r²SCAN run on one Cl atom replacing one O atom in a-InGaZnO4, O site with Ga–O = 1.82 Å, Zn–O = 2.01 Å and In–O = 2.11 Å before defect formation (remark: a learned potential made the glass; not checked against measurements; one site in one model) finished: reaction energy of filling the O vacancy (negative if favourable) (from ½Cl2, charge 0 when empty and +1 when filled, Fermi level at the conduction band minimum) = -2.13 eV, reaction energy of filling the O vacancy (negative if favourable) (from ½Cl2, charge +2 when empty and +1 when filled, Fermi level at the conduction band minimum) = -2.32 eV